Computed values

At the DFT (PBEsol) level, the (001) surface of ZnVO3 (Pnma) (5.0 Å film) shows a net magnetic moment of 0.20 μB per atom.
At the mBEEF level, ordered Sr2Sn0.5Si0.5O4 (F222) shows a volume of 16.8 Å³ per atom.
At the HISS level, the (010) surface of KAuCdS2 (P2/c) (21.4 Å film) shows a calculated smallest direct gap of 3.562 eV.
According to DFT (r2SCAN), Zr on the Sc site in Mg6LaSc (P4/mmm) (1 in every 4 substituted) has a substitution energy of 0.52 eV.
According to rVV10, a freestanding sheet of CoFCl (P21/m) (number of layers: 2) has a calculated band gap of 0.41 eV.
At the hybrid DFT (HSE06) level, a La4YGa5(101) slab (P4/mmm) (d_slab = 10.8 Å) (remark: doubtful: it includes the strain energy of another functional's geometry) shows a surface energy of 1.20 J/m².
According to r2SCAN+rVV10, S on the P site in palladium triphosphide (Im-3) (1 in every 24 substituted) has a density of states within about 0.4 eV of the Fermi level of 0.360 states/eV per atom.
According to DFT (PBEsol), VIr8Ni2 (C2/m) has a lowest optical phonon at the zone centre (negative if imaginary) of 104.1 cm⁻¹.